formula & symmetry & method & result \\
\hline
orthorhombic Sc3Ni2Zn3 & Cmcm, orthorhombic & r²SCAN & crystallographic density Dx 5.64 g/cm3; energy relative to competing phases 78 meV atom⁻¹; cohesive energy Ec 3.61 eV/atom; electronic density of states at the Fermi level N(EF) 0.71 per eV per atom \\
orthorhombic Sr2Cu2In (013) surface & Immm, orthorhombic & GGA-PBEsol & E_surf 0.75 J m-2 \\
ScHf3 & Cmcm & r²SCAN & magnetic moment 0.00 μB per atom \\
triclinic Mn3Fe3(PO4)4 & P-1, triclinic & r²SCAN & crystallographic density Dx 3.91 g/cm3; energy relative to competing phases 21 meV atom⁻¹; cohesive energy Ec 5.32 eV/atom \\
orthorhombic ordered Mg0.75Cd0.25O & Pmn21, orthorhombic & r²SCAN+rVV10 & volume 12.7 Å^3/atom \\
tetragonal Al4GeSb2Te & I-42m, tetragonal & phonons at Γ and the response to a field (r²SCAN+rVV10) & relative permittivity εr (static, AMSET input) 11.9; ħω_po 37 meV \\
trigonal Li2CdO2 (0001) surface & P-3m1, trigonal & r²SCAN & E_surf 0.62 J m-2 \\
cubic Ba2ScSbO6 & Fm-3m, cubic & r²SCAN & bulk modulus 154 GPa \\